We ran r²SCAN on the Mn$_{\mathrm{Ga}}$-B$_{\mathrm{Ga}}$ associate in wurtzite gallium nitride (space group P6$_{3}$mc, hexagonal) (charge 0, C1 symmetry, local vibrational mode: the 4th highest of 9, mostly of atoms other than the defect's B, in a phonon gap) and found that its modal KE fraction (N neighbour, 1.67 Å from defect B) is 0.04, its fraction of the mode's kinetic energy localized on the defect's B atom is 0.03 and its fraction of the mode's kinetic energy on a nearby Mn atom is 0.02.
When interstitial H next to interstitial H in rhombohedral LaAlO3 (space group R-3c) (charge 0, Ci symmetry, local vibrational mode: the 5th highest of 5, mainly a rattling of the whole H2 molecule) is calculated with r²SCAN, the kinetic energy distribution (KED) fraction for one of the two H atoms in the defect is 0.34, the fraction of the mode's kinetic energy on the other of the two defect H atoms is 0.34 and the angle between the c axis and the displacement of the other of the two H atoms in the defect is 54 deg.